first intermediate (IM1) in the aqueous reaction of the HF₂⁻ ion with SiF₃-N(SiH₃)₂ (silicon nitride cluster model, Si-N cleavage), 1 further explicit water, etchant at 1 mol/L, associative path; at this point: adduct | ωB97M-V/SMD//B3LYP-D4 | Si-N Wiberg bond order (bond to the leaving group): 0.74 | intrinsic atomic orbital charge on the central Si: 1.99 e | intrinsic atomic orbital charge on the leaving N: -1.34 e
a single Ni adatom at a B step (with a triangular microfacet) of Cu(111) | transition-state theory on r2SCAN+rVV10 (remark: this method missed its lab check on barriers; the prefactor is assumed, and may be tenfold off) | rate per path of descending the step by exchange (25 °C): 6.3e+09 s⁻¹ | rate per path of descending the step by exchange (100 °C): 2e+10 s⁻¹ | rate per path of descending the step by exchange (250 °C): 7.7e+10 s⁻¹
O-modified Al(110) (8.9 O nm⁻² added to the bare surface), recoil ejection of O from the surface, 0.90 nm² slab at 0 K, outermost O with 2 bonds to substrate Al, launched at 11.0 eV along the outward normal, single run | r2SCAN molecular dynamics | magnetic moment within the O's atomic spheres (at 60.84 fs): 1.24 μB | magnetic moment within the O's atomic spheres (at 79.02 fs): 1.31 μB
a-InGaZnO (In:Ga:Zn = 4:1:1), Ga atom (neighbours O at 1.83, 1.89 and 1.91 Å; H at 1.60 Å; nearest metal Zn at 2.84 Å; 1.6 Å from the defect) at interstitial H (charge -1; as H on metal; nearest metals Ga at 1.6 Å, Zn at 1.8 Å, In at 2.5 Å, Zn at 2.7 Å and Ga at 3.1 Å) | HSE06 ΔSCF on r2SCAN geometries (remark: not checked against measurements; a learned potential made the glass; usually not the lowest form at this charge; includes a lasting rearrangement of the glass; without the cell's charged background, about 0.2 eV higher per unit of positive charge) | core-level Ga 2p binding-energy shift (relative to its element's mean in the defect-free film): -0.03 eV
a single Au adatom at a close-packed step of Pt(100) | DFT (PBEsol) (remark: the same calculation in r2SCAN+rVV10 missed its lab check on barriers) | hopping barrier on the upper terrace: 0.702 eV | hopping barrier along the step's foot: 0.458 eV | barrier for descending the step by a hop, from its upper edge: 0.700 eV | Ehrlich-Schwoebel barrier by a hop (descent saddle less terrace saddle): -0.038 eV | barrier for descending the step by exchange, from its upper edge: 1.356 eV | Ehrlich-Schwoebel barrier by exchange (descent saddle less terrace saddle): 0.618 eV
uncharged aqueous species [Pt(NO₃)₂(H₂O)₂], square planar, singlet, ligand bound by 2 O; ligand, in any protonation state: nitrate | ωB97M-V/SMD//B3LYP-D4 with no outer waters | HOMO energy: -10.045 eV | LUMO energy (may be a diffuse state): 0.257 eV | continuum solvation energy: -94.3 kJ/mol | dipole moment: 13.50 D
Ta at the Σ9 (114)[1-10] symmetric tilt grain boundary in fcc Ir, substituting for Ir, 0.8 solute atoms per nm² | r2SCAN meta-GGA (remark: a lower structure may exist) | shortest Ta-Ir distance: 2.66 Å | Bader charge of the Ta solute: 1.78 e | expansion normal to the boundary, relative to the clean one: 0.01 Å
a-InGaZnO (In:Ga:Zn = 3:2:1), O atom (bonded to 2 In and 1 Ga; 3.04 Å from the defect) at an O vacancy holding one H (charge +1; as H on metal; the missing O was bonded to 1 Ga and 3 Zn; nearest metals Ga at 1.8 Å, Zn at 2.1 Å, Zn at 2.4 Å, Zn at 2.5 Å and In at 3.2 Å) | r2SCAN meta-GGA (remark: such values missed their lab check; a learned potential made the glass) | quadrupole coupling C_Q of ¹⁷O: 5.11 MHz | field-gradient asymmetry η: 0.64
aqueous-phase Sn–O bond scission via O-attack of NH₂OH on the SnO₂ model cluster Sn(OH)₃-OSn(OH)₃, 3 added explicit waters, c(etchant) = 1 mol/L, via initial addition of the new group to the metal | ωB97M-V/C-PCM//B3LYP-D4 (remark: this method missed its lab check; the metal has fewer neighbors than in many solids, so may react far more easily than its film; the metal may hold too few waters; ωB97M-V's barriers on metals are below measured ones; forms with a further bridge, which can be much lower, were left out) | Gibbs energy barrier at 25 °C (largest rise from the reactants or any minimum reached first): 38.5 kJ/mol | log10 of the Eyring rate per bond in s⁻¹ (25 °C, 1 mol/L of etchant): 6.1
a-HfO₂ with OH coverage of 6.7 nm⁻², F atom (bonded to Ta; one of 3 alike) of intact adsorbed TaF5, adsorption density 0.84 nm⁻² | HSE06 ΔSCF on r2SCAN+rVV10 geometries (remark: not checked against measurements; one small patch, and a learned potential made the glass) | core-level F 1s binding-energy shift (relative to F bonded to Ta in gaseous TaF5, a mean over 5 such atoms): -3.41 eV
reaction HfH(cyclo[CCHCHCHCH])Cp(NH)* → HfHCp(NH)* + cyclo[CCHCHCHCH]* on Hf/N-terminated HfN(100) | optB88-vdW//rev-vdW-DF2 (remark: the same calculation in rev-vdW-DF2 missed its lab check; only an estimate, as no saddle converged) | activation barrier from the adsorbed reactant: 1.38 eV
alpha-gallium oxide, S(O), charge state 0, defect concentration 1×10²⁰ cm⁻³, orientational average | r2SCAN + T-matrix and Boltzmann transport (remark: this method missed its lab check) | lattice thermal conductivity at 300 K (with only the defect's mass change): 16.3 W/(m K) | lattice thermal conductivity at 300 K (with only the defect's force-constant change): 14.7 W/(m K)
atomic H on mixed-terminated (Al/Rh) RhAl(110) precovered with 3.0 PF₃ species per nm², periodic surface cell of 1.01 square nanometres | r2SCAN+rVV10//rev-vdW-DF2 (remark: the same calculation in rev-vdW-DF2 missed its lab check on clean surfaces) | formation energy (against H2(g)): -0.59 eV | change in adsorption energy from the clean surface (positive if weaker): 0.01 eV
one Cr atom on free-standing pristine monolayer 1H-MoS₂, at 4% biaxial tension | HSE06+rVV10 on r2SCAN+rVV10 geometries (remark: not checked against measurements; assumes that the spin changes freely) | barrier to pass through the sheet from where it lands: 1.95 eV
rupture of the Si–N linkage upon OH⁻ attack on SiF₃–NHSi(NH₂)₃ (a molecular model of silicon nitride) in aqueous media, associative pathway, 3 additional explicit waters, etchant concentration 1 mol/L | LC-ωPBE-D3(BJ)/SMD//B3LYP-D4 (remark: this method missed its lab check) | Gibbs energy of the fourth transition state relative to the separated reactants (Si-N breaks, 25 °C): -25.2 kJ/mol | Gibbs energy of the product complex relative to the separated reactants (25 °C): -85.6 kJ/mol
a bilayer of WSiGeN4 (N-Si-N-W-N-Ge-N from the bottom) on WSi2N4 in AbBcBbA BcCaCcB stacking, sites lettered from the bottom, anions in capitals, strained to a common lattice | HSE06 on r2SCAN+rVV10 geometries (remark: not checked against measurements) | calculated band gap: 2.34 eV
orthorhombic lead zirconate (PbZrO$_3$) (space group Pbam, No. 55), erbium substitutional on lead, Wyckoff letter h, multiplicity 4, 8-fold coordinated by O, mean bond length 2.73 Å | r2SCAN meta-GGA | distance from the Er atom to its nearest neighbour, O (charge +1): 2.27 Å | displacement of the Er atom from the lattice site (charge +1): 0.21 Å | distance from the Er atom to its nearest neighbour, O (charge -1): 2.21 Å | displacement of the Er atom from the lattice site (charge -1): 0.24 Å
SiC (space group F-43m), F on C's site at the C core of the Lomer edge dislocation, Burgers vector 1/2⟨110⟩, line along ⟨110⟩, glide plane (001), core structure: 5/7 ring, one defect per 12.3 Å of line | dielectric-dependent r2SCAN hybrid on r2SCAN geometries (remark: the same calculation in r2SCAN missed its lab check in Si; may be much too strong, as the cell's other dislocations add to the shear; the crystal between the cell's cores is strongly sheared) | binding energy to the dislocation (positive if they attract, Fermi level at mid-gap, charge +1 at the core and +2 in the bulk): 2.41 eV
Sb interstitial in a-TaB₂, starting positions at the largest voids, after relaxation, mean over sites | r2SCAN meta-GGA (remark: this method missed its lab check; a learned potential made the glass; other atoms move most in some hops; single hops understate the barrier to diffusion) | barrier of the easiest single hop: 2.75 eV | solution energy at the easiest hop's saddle (against bulk Sb): 6.65 eV
α-cristobalite SiO₂(101) surface with 4.9 single silanol groups per nm², band of the Ru-C stretch of CH bonded to two C and Ru (one mode per cell) at the reacting site before the step O-Ru(C5H5)* + H2O + H2O → O-Ru(OH)* + CpH + H2O (earlier: RuCp2 binds at O-H and loses Cp as CpH), slab model with a cell area of 1.6 nm² | DFT (PBEsol) | mean length of the stretching bonds: 2.075 Å
Ag(111) (clean surface), ordered monolayer of the amine C10H6F17N (R-NH2 → RNH2*, R = 1H,1H,2H,2H-perfluorodecyl), 1-molecule cell, 2.32 molecules/nm² | r2SCAN+rVV10 on rev-vdW-DF2 geometries (remark: this kind of calculation missed its lab check; such changes were mostly too negative) | change in work function on coating: -0.93 eV
CH₃CH(CH₃)OH* dissociation to CH₃CH(CH₃)O* + H* on CH₃/Ru(0001) with 5.9 CH₃ species/nm², periodic surface cell of 1.02 square nanometres | harmonic transition-state theory on RPBE//rev-vdW-DF2 (remark: any barrier to entering the layer is left out; may be too fast, as any rise to the separated fragments isn't counted) | log10 of the reaction probability per collision from the gas (300 °C, if the layer doesn't block it): -12.4
monoclinic zirconia (space group P2₁/c), La(Zr), net magnetization 2 μB (q = +1), 1 μB (q = 0) | DD-r2SCAN (remark: the same atoms are lower as another defect; the host also self-traps holes; such values missed their lab check) | vertical photoionization energy (hole release from charge +1): 2.23 eV
amorphous gallium-zinc oxide (1:1 Ga:Zn), O atom (bonded to 3 Ga at 1.87 to 1.95 Å), defect-free, melt-quenched sample 5 | LAK on r2SCAN geometries (remark: such values missed their lab check; a learned potential made the glass) | quadrupole coupling C_Q of ¹⁷O: 5.38 MHz
solid tungsten formation via WCl₅(g) + 5/3 NH₃(g) → W(s) + 5/6 N₂(g) + 5 HCl(g) | optB88-vdW//rev-vdW-DF2 (remark: this method missed its lab check, putting depositions too far uphill) | electronic reaction energy: 2.36 eV | reaction free energy with each gas at 1 bar (200 °C): -0.06 eV | reaction free energy with each gas at 1 bar (300 °C): -0.46 eV | reaction free energy with each gas at 1 bar (400 °C): -0.86 eV
adsorbed Ir monomer on Au(111) stretched biaxially by 3% | r2SCAN+rVV10 (remark: not checked against measurements; the adatom is metastable, as it's lower once it enters or rearranges the surface; functionals disagree on its spin) | hopping diffusion barrier in the easiest direction: 0.184 eV
clean InAs(110), etch step COF2(g) → COF (on 1 As) + F (on 1 In) (COF2 breaking its C-F bond), in-plane supercell area: 1.57 nm2 | rev-vdW-DF2//r2SCAN+rVV10 (remark: not checked against measurements) | adsorption energy before reaction (negative if bound): -0.34 eV | reaction energy (from the separated reactants to the product): -0.93 eV
hydroxylated (111) surface of bixbyite-type Y₂O₃ with a bridging OH coverage of 3.1 nm⁻², Ti atom (in C6H18N3Ti; bonded to 3 N, and to O of the surface) of the adsorbed product of the step O-H* + Ti(NMe2)4 → O-Ti(NMe2)3* + HNMe2, adsorption density 0.52 nm⁻² | HSE06 ΔSCF on r2SCAN+rVV10 geometries (remark: not checked against measurements; the product may have lower forms; less sure, as electrons probably drifted into a level that the hole pulls down; less sure for a transition metal in a compound) | core-level Ti 2p3/2 binding-energy shift (relative to Ti bonded to 4 N in gaseous Ti(NMe2)4): -0.31 eV
one Br atom on free-standing graphene with a four-atom hole (one C and its three neighbours) whose 6 rim atoms each carry one H | RPBE-D3(0) on r2SCAN+rVV10 geometries (remark: r2SCAN+rVV10 missed the one such barrier measured; the atom probably desorbs more easily than it passes; partly strain, at r2SCAN+rVV10's lattice constant) | barrier to pass through the sheet from where it lands: 2.12 eV
adsorbate-free Ti (0001) facet, O atom (in CO; bonded to C, and to 3 Ti of the surface) of the adsorbed product of the step CoCp(CO)2 → Co(C5H5)(CO)* + CO*, adsorption density 0.84 nm⁻² | r2SCAN on r2SCAN+rVV10 geometries (remark: the product may have lower forms) | Bader charge of O (ground state): -1.27 e | Bader charge of O (with the core hole, counting its charge): -0.80 e | adsorbate's gain of Bader electrons with the core hole (which overstates the charge transfer): 0.68
amorphous indium-zinc oxide (2:1 In:Zn), O atom (of a hydroxyl; neighbours In at 2.25 Å (which has 6 O), In at 2.29 Å (6 O), In at 2.30 Å (6 O); H at 0.983 Å; 0.98 Å from the defect) at interstitial H (charge +1; as a hydroxyl; nearest metals Zn at 2.4 Å, In at 2.5 Å, In at 2.6 Å, In at 2.7 Å and Zn at 2.8 Å), broadened by 1 eV, energy scale aligned to the experimental peak of ZnO | r2SCAN with half a core hole (remark: such values missed their lab check; a learned potential made the glass) | onset of the O K-edge absorption (where the cross-section reaches 0.25 Mb): 533.62 eV | centroid of the O K-edge absorption (over 528 to 548 eV): 539.55 eV | peak energy of the O K-edge absorption (1st of 3 peaks): 535.2 eV | peak energy of the O K-edge absorption (2nd of 3 peaks): 538.2 eV | peak energy of the O K-edge absorption (3rd of 3 peaks): 544.5 eV
gaseous CoBr, name: cobalt monobromide | binary-encounter-Bethe (BEB) theory on G0W0 levels//ωB97X-D3(BJ) (remark: not checked against measurements) | electron-impact ionization rate coefficient (Maxwellian electrons, kT = 2 eV): 4.1e-16 m³/s | electron-impact ionization rate coefficient (Maxwellian electrons, kT = 3 eV): 2.7e-15 m³/s | electron-impact ionization rate coefficient (Maxwellian electrons, kT = 5 eV): 1.4e-14 m³/s | electron-impact ionization rate coefficient (Maxwellian electrons, kT = 10 eV): 6.3e-14 m³/s